Simulation summary

G0W0@ωB97X-D3(BJ)//ωB97X-D3(BJ) gives gaseous NbCl5(py) (name: pentachloro(pyridine)niobium) (remark: not checked against measurements) a binding energy of occupied level 1 (counted from the highest, with levels of like energy grouped) of 10.4 eV, a binding energy of occupied level 2 (counted from the highest, with levels of like energy grouped) of 10.4 eV, a binding energy of occupied level 3 (counted from the highest, with levels of like energy grouped) of 10.9 eV, a binding energy of occupied level 4 (counted from the highest, with levels of like energy grouped) of 11.0 eV, a binding energy of occupied level 5 (counted from the highest, with levels of like energy grouped) of 11.2 eV and a binding energy of occupied level 6 (counted from the highest, with levels of like energy grouped) of 11.3 eV.
HSE06 ΔSCF on r2SCAN+rVV10 geometries gives a C atom (in CH3AlClO3; bonded to 2 H, O and Al) of the adsorbed product of the step O-AlMeCl* + O3 → O-AlCl(CH2-OOOH)* (earlier: AlMe2Cl monomer binds at O-H and loses Me as CH4) on hydroxylated α-Al2O3 (0001) facet with bridge-bonded OH at a surface concentration of 15.3/nm² (surface coverage 0.73 nm⁻²) (remark: its lab check passed, but had no case like this; the product may have lower forms) a core-level C 1s binding energy (from the vacuum level of the adsorbate-free surface, calibrated to one measured line) of 288.98 eV.
ωB97M-V/SMD//B3LYP-D4 predicts that the first transition state (TS1) in the aqueous reaction of F⁻ with Sn(OH)3-OSn(OH)3 (SnO2 model cluster, Sn-O scission) (4 further explicit waters, etchant at 1 mol/L, a path on which the metal first binds the new group; at this point: Sn-F forms) has a Sn-O Wiberg bond order (bond to the leaving group) of 0.39, an intrinsic atomic orbital charge on the central Sn of 1.96 e, an intrinsic atomic orbital charge on the leaving O of -0.85 e and a Sn-F Wiberg bond order (forming bond) of 0.06.
r2SCAN+rVV10 predicts that CdI2-type ZnBr2 on HfSe2 in antiparallel AbC BaC stacking (stacking listed bottom to top, anions in uppercase, layers strained to a common in-plane lattice constant) (remark: not checked against measurements) has a valence band maximum relative to the vacuum above (at Γ) of -5.820 eV, a share of the valence band maximum on layer 1 from the bottom of 100 %, a share of the valence band maximum on layer 2 from the bottom of 0.00 %, a conduction band minimum relative to the vacuum above (at M) of -4.928 eV, a share of the conduction band minimum on layer 1 from the bottom of 99 % and a share of the conduction band minimum on layer 2 from the bottom of 1 %.